Calculated properties

| compound | symmetry | system | theory | vacuum work function [eV] |
|---|---|---|---|---|
| ZnAl(100) surface | P4/nmm | 4.2 Å thick film | r²SCAN | 4.18 |
| ZrTi₂Nb₆(010) surface | C2/m | 9.2 Å thick film | PBEsol | 4.49 |
| Ba₃Au₃Ag₂(110) surface | Cmcm | 8.8 Å thick film | HSE06 | 2.38 |
| HfZrCoSi₂(010) surface | C2/m | 3.8 Å thick film | PBEsol | 4.34 |